[RPBE ΔSCF on r2SCAN+rVV10 geometries] pristine Rh(111), surface Rh atom (bonded to 9 Rh, and to N of the adsorbate; 0.1 Å above the adsorbate-free surface's top heavy atom; one of 2 alike) beside the adsorbed product of the step NH2* → NH* + H* (earlier: NH2 is adsorbed alone), surface coverage 1.01 nm⁻² (remark: the product may have lower forms): Rh 3d5/2 core-level binding energy relative to E_F (calibrated against one experimental peak) = 307.15 eV, Rh 3d5/2 relative binding energy (substrate line set to zero) = -0.07 eV